[LC-ωPBE] a Si dangling bond (backed by two Si and one O) near the interface of HfO2/SiO2 on Si(001) (model 2), 0.5 Å into the Si from interface 1, the upper (001) face of Si against SiO2, total charge 0, reaction: Si• + H2 → Si-H + H (remark: one path at one site in one model; the same calculation in HSE06 missed its lab check): reaction energy from separated reactants to separated products = 0.78 eV